CuRaSi (100) in P213 | r2SCAN meta-GGA | workfunction 2.7 eV
CsCl-type OsSi (110) | GGA-PBE | workfunction 5.0 eV
PaTh2O5Te (001) in P4/nmm | r²SCAN+rVV10 | workfunction 4.7 eV
Ir3Cr (111) in Pm-3m, no spin | GGA-PBE | workfunction 5.3 eV
Ir2LaB2 (011) in Fddd | GGA-PBE | workfunction 2.7 eV
CsLi4Pt8 in P-6m2, (0001) surface | GGA-PBE | workfunction 1.8 eV
Pt2Sr (10-11) in P6/mmm | GGA-PBE | workfunction 4.1 eV
PtGe2 (011) in Pnnm | r2SCAN meta-GGA | workfunction 4.7 eV
AlZn2Zr (111) in P4/mmm | r2SCAN meta-GGA | workfunction 3.9 eV
Cu3Au-type InLa3 (211) | r2SCAN meta-GGA | workfunction 2.9 eV
Ba2IrPtGa2 in P21, (100) surface | r²SCAN+rVV10 | workfunction 3.2 eV
GaNi2Lu (110) in Fm-3m, no spin | r2SCAN meta-GGA | workfunction 3.4 eV
rock-salt CeC (100) | r²SCAN+rVV10 | workfunction 2.9 eV
PtRhGe (110) in Pnma | r2SCAN meta-GGA | workfunction 4.8 eV
In3La2Ba (001) in P4/mmm | GGA-PBE | workfunction 1.9 eV
Th2CN (10-14) in R-3m | r2SCAN meta-GGA | workfunction 1.7 eV
Ni2P (111) in Fm-3m, no spin | GGA-PBE | workfunction 4.3 eV
V2Zr3As3 (001) in P4/nmm | r²SCAN+rVV10 | workfunction 4.4 eV
InPd2Y (110) in Fm-3m | GGA-PBE | workfunction 3.6 eV
AgY (111) in Pm-3m | r2SCAN meta-GGA | workfunction 3.0 eV
α-MoSi2 in I4/mmm, (110) surface | GGA-PBE | workfunction 4.2 eV; vs observed: MoSi2 (I4/mmm): work function 4.73 eV
chalcopyrite FeCuS2 (100) | r²SCAN+rVV10 | workfunction 6.0 eV
IrOsLu2 (110) in Fm-3m | r2SCAN meta-GGA | workfunction 4.0 eV
ScBa3Po2Se3 (21-30) in P63/mcm | r²SCAN+rVV10 | workfunction 2.1 eV
InSr2N (150) in Cmcm | r²SCAN+rVV10 | workfunction 2.8 eV
Al4Ir2Sr (110) in I4/mcm | r2SCAN meta-GGA | workfunction 2.4 eV
fluorite PaO2 (111) | GGA-PBE | workfunction 2.6 eV
CaAu in Pnma, (110) surface | GGA-PBE | workfunction 3.1 eV
hcp Ru in P63/mmc, (10-11) surface | GGA-PBE | workfunction 4.9 eV; vs observed: Ru (hcp, P63/mmc): work function 4.68 eV (polycrystal)
PdLiH (110) in P4/mmm | r2SCAN meta-GGA | workfunction 4.0 eV
Al3MgC3 (10-12) in P63/mmc | r2SCAN meta-GGA | workfunction 4.0 eV
NiBaGe (001) in Pnma, no spin | r2SCAN meta-GGA | workfunction 2.2 eV